Simulation summary

| Compound | Case | Method | Te Bader charge (mean of 4 atoms, 2.9 Å from defect centre) [e] | Cd Bader charge (mean of 3 atoms, 4.6 Å from defect centre) [e] | Cd Bader charge (mean of 8 atoms, 4.7 Å from defect centre) [e] | Te Bader charge (mean of 3 atoms, 5.4 Å from defect centre) [e] | Q_Te (Bader, single atom at r = 5.5 Å from the defect centre) [e] |
|---|---|---|---|---|---|---|---|
| CdTe | Ge_Cd center, net charge 0 e | r2SCAN meta-GGA | -0.58 | 0.60 | 0.60 | -0.60 | -0.60 |